{"formula": "unmodified GaN (10-10) surface", "case": "ordered monolayer of the phosphonic acid C11H25O3P (R-PO(OH)2 → RPO3H* + H*, R = undecyl, H* on a surface anion), coverage 3.04 molecules nm⁻², 1 per surface cell", "xc": "rev-vdW-DF2", "remark": "this kind of calculation missed its lab check; such changes were mostly too negative; protons moved, so the layer isn't quite the equation's product", "change in work function on coating (the step in the vacuum level, with no band bending) [eV]": 0.43}
{"formula": "bare Ta(110)", "case": "ordered monolayer of the alkyne C12H5F17 (R-C≡CH → RCC* + ½ H2, R = 1H,1H,2H,2H-perfluorodecyl), 3.26 molecules per nm², 1 per cell", "xc": "BEEF-vdW on rev-vdW-DF2 geometries", "remark": "this kind of calculation missed its lab check; such changes were mostly too negative", "change in work function on coating [eV]": 0.63}
{"formula": "bare Al(111)", "case": "ordered monolayer of the phosphonic acid C11H23O3P (R-PO(OH)2 → RPO3H* + ½ H2, R = undec-10-enyl), 4.84 molecules per nm², 1 per cell", "xc": "BEEF-vdW on rev-vdW-DF2 geometries", "remark": "this kind of calculation missed its lab check; such changes were mostly too negative; a thicker slab binds a little more weakly", "change in work function on coating [eV]": -1.67}
{"formula": "(0001) face of bare ruthenium", "case": "ordered monolayer of the phosphonic acid C7H9O3P (R-PO(OH)2 → RPO3H* + ½ H2, R = benzyl), coverage 4.54 molecules nm⁻², 2 per surface cell", "xc": "rev-vdW-DF2", "remark": "this kind of calculation missed its lab check; such changes were mostly too negative", "change in work function on coating [eV]": -2.46}
{"formula": "bare monoclinic ZrO2(-111)", "case": "ordered monolayer of the phosphonic acid C6H2F5O3P (R-PO(OH)2 → RPO3H* + H*, R = pentafluorophenyl, H* on a surface anion), 3.38 molecules per nm², 3 per cell", "xc": "optB88-vdW on rev-vdW-DF2 geometries", "remark": "this kind of calculation missed its lab check; such changes were mostly too negative; protons moved, so the layer isn't quite the equation's product", "change in work function on coating (the step in the vacuum level, with no band bending) [eV]": 0.37}
{"formula": "anatase-type TiO2 with a clean exposed (101) plane", "case": "ordered monolayer of the thiol C11H25NS (R-SH → RS* + H*, R = 11-aminoundecyl, H* on a surface anion), coverage 2.58 molecules nm⁻², 1 per surface cell", "xc": "rev-vdW-DF2", "remark": "this kind of calculation missed its lab check; such changes were mostly too negative; protons moved, so the layer isn't quite the equation's product", "change in work function on coating (the step in the vacuum level, with no band bending) [eV]": -1.07}
{"formula": "(111) face of bare platinum", "case": "ordered monolayer of C6H6O (R-OH → RO* + ½ H2, R = phenyl), coverage 4.28 molecules nm⁻², 2 per surface cell", "xc": "r2SCAN+rVV10 on rev-vdW-DF2 geometries", "remark": "this kind of calculation missed its lab check; such changes were mostly too negative", "change in work function on coating [eV]": -1.35}